Calculated properties

| compound | symmetry | case | functional | remark | result |
|---|---|---|---|---|---|
| c-BN | - | O_N–S_N complex, charge +1, spin 1/2, about Cs symmetry, nucleus: N with 4 B at 1.53 to 1.58 Å, 4.0 Å from the atom with the most spin | DD-PBE0 on HSE06 geometries | this charge is never the stable one; the sign means little, as η is near 1 | quadrupolar coupling constant C_Q for nitrogen-14 -0.43 MHz |
| wurtzite GaN | - | Be_Ga–Mn_Ga complex, charge -1, spin 2, about Cs symmetry, nucleus: N with 1 Be at 1.83 Å, 1 Mn at 1.92 Å and 2 Ga at 1.97 Å, 1.92 Å from the atom with the most spin | DD-PBE0 on HSE06 geometries | the sign means little, as η is near 1 | quadrupolar coupling constant C_Q for nitrogen-14 -1.47 MHz |
| wurtzite AlN | P63mc | Co on Al's site, charge -1, spin 3/2, about C3v symmetry, nucleus: N with 3 Al at 1.84 Å and 1 Co at 2.03 Å, 2.03 Å from the atom with the most spin | r²SCAN on HSE06 geometries | - | quadrupolar coupling constant C_Q for nitrogen-14 0.39 MHz; atomic spin population (Voronoi partitioning) 0.075 electrons |
| monoclinic HfO2 | P21/c | Ta on Hf's site next to interstitial N, charge -3, spin 1/2, about C1 symmetry, nucleus: N with 1 Ta at 2.10 Å, 3 Hf at 2.12 to 2.23 Å and 1 O at 2.38 Å, part of the defect, 2.1 Å from the atom with the most spin | hybrid DFT (HSE06) | the sign means little, as η is near 1 | quadrupolar coupling constant C_Q for nitrogen-14 -0.63 MHz; EFG asymmetry parameter η 0.97 |